Computed values

Ni<sub>2</sub>W(10-10) slab [#191], 7.0 Å film by WC (remark: doubtful: it includes the strain energy of another functional's geometry) => surface energy σ 3.03 J m-2
Co2V2O7 [C2/m], (010) surface, 12.7 Å film by r2SCAN+rVV10 => surface energy σ 0.83 J m-2
Rh<sub>2</sub>LaSi<sub>2</sub>(100) slab [#139], 6.1 Å film by PET-MAD-S 1.6 (machine-learned potential) => surface energy σ 1.77 J m-2
Ni<sub>2</sub>ZrCaSb<sub>2</sub>(11-20) slab [#160], 6.5 Å film by r²SCAN => surface energy σ 1.34 J m-2
RhCr(100) slab [#65], 11.4 Å film by MACE-MPA-0 (machine-learned potential) => surface energy σ 2.46 J m-2
Al<sub>5</sub>GaNi<sub>6</sub>(010) slab [#65], 12.2 Å film by r²SCAN => surface energy σ 1.75 J m-2
Ni<sub>3</sub>Pt(010) slab [#12], 7.8 Å film by MACE-MPA-0 (machine-learned potential) => surface energy σ 2.31 J m-2
HgP2 [Cm], (11-20) surface, 6.7 Å film by r2SCAN+SOC (remark: doubtful: it includes the strain energy of another functional's geometry) => surface energy σ 0.37 J m-2
GaCd<sub>2</sub>AgO<sub>4</sub>(100) slab [#121], 5.1 Å film by LDA (remark: doubtful: it includes the strain energy of another functional's geometry) => surface energy σ 1.32 J m-2
AlLiSi<sub>2</sub>O<sub>6</sub>(001) slab [#15], 4.9 Å film by HISS (remark: doubtful: it includes the strain energy of another functional's geometry) => surface energy σ 1.62 J m-2
In<sub>3</sub>Rh<sub>2</sub>La<sub>3</sub>(10-10) slab [#189], 19.8 Å film by r²SCAN => surface energy σ 0.98 J m-2
Al<sub>4</sub>PtCo<sub>2</sub>Ru(11-20) slab [#166], 4.1 Å film by r²SCAN (remark: doubtful) => surface energy σ 2.01 J m-2
Hg<sub>2</sub>CdSe<sub>2</sub>Te(100) slab [#36], 13.2 Å film by r²SCAN => surface energy σ 0.15 J m-2
AlInZr<sub>2</sub>(100) slab [#139], 4.3 Å film by optB88-vdW (remark: doubtful: it includes the strain energy of another functional's geometry) => surface energy σ 1.51 J m-2
AlCa<sub>2</sub>Sr(110) slab [#99], 10.9 Å film by r²SCAN => surface energy σ 0.54 J m-2
Ga-III [I4/mmm], (110) surface, 6.0 Å film by GGA-PBEsol => surface energy σ 0.70 J m-2 [expt.: Ga (Cmce): mean surface energy 0.77 J/m² (293 K)]
Zr<sub>6</sub>CO<sub>2</sub>(10-10) slab [#162], 9.7 Å film by LDA (remark: doubtful: it includes the strain energy of another functional's geometry) => surface energy σ 1.87 J m-2
fluorite PaO<sub>2</sub>(110) slab, 9.5 Å film by PET-OMat-S (machine-learned potential) => surface energy σ 1.13 J m-2
Rh<sub>3</sub>Zr<sub>3</sub>Hf<sub>2</sub>(100) slab [#71], 6.8 Å film by r²SCAN (remark: doubtful: it includes the strain energy of another functional's geometry) => surface energy σ 2.14 J m-2
RuBe<sub>2</sub>(10-10) slab [#194], 3.7 Å film by MS-PBEl (remark: doubtful: it includes the strain energy of another functional's geometry) => surface energy σ 3.10 J m-2
HfPbO<sub>3</sub>(110) slab [#12], 11.2 Å film by PET-MAD-S 1.6 (machine-learned potential) => surface energy σ 0.62 J m-2
full-Heusler SnCo<sub>2</sub>Ti(110) slab, 6.4 Å film by SevenNet-l3i5 (machine-learned potential) => surface energy σ 1.31 J m-2
La<sub>2</sub>Sb(101) slab [#129], 4.1 Å film by HSE (remark: doubtful: it includes the strain energy of another functional's geometry) => surface energy σ 0.94 J m-2
Na<sub>2</sub>K<sub>3</sub>I<sub>5</sub>(010) slab [#71], 13.7 Å film by GAM (remark: doubtful: it includes the strain energy of another functional's geometry) => surface energy σ 0.09 J m-2